Simulation summary

Task: estimate the transition-state theory on rev-vdW-DF2//r2SCAN+rVV10 result for the reaction Hf(NMe2)4 → HfC8H24N4(H)* (in which the surface's O-H bond parts, with what it took from the surface in brackets; Hf(NMe2)4 = tetrakis(dimethylamido)hafnium) at a full inhibitor layer of (3-aminopropyl)triethoxysilane (bound by APTES + H* → SiC7H18NO2* + C2H6O; 1.7 per nm²), less one molecule per cell, on a-HfO2 with a surface OH coverage of 6.7 per nm² (1.19 nm² surface unit cell, gas-phase pressure of 10 Pa) (remark: not checked against measurements; from a constrained structure, not a true saddle; one patch of a glass that a learned potential made; the reference layer relaxed to a lower form; with estimated vibrations).
Answer: common logarithm of the forward reaction rate coefficient (per second, from the adsorbed state) at 250 °C 9.3